{"formula": "hydroxylated (101) face of α-cristobalite SiO₂ with 4.9 OH nm⁻² present as single silanols", "case": "band of the Si-O stretch of O bonded to B and Si (mixed with the bend of OH bonded to Si; motion of the slab's own bonds; one mode per cell) at the reacting site after the step O-H* + BCl3 → O-BCl2* + HCl, 1.6 nm² cell", "xc": "DFT-PBEsol", "remark": "not checked against measurements; the product may have lower forms", "IR intensity per cell with the field normal to the surface [km/mol]": 190}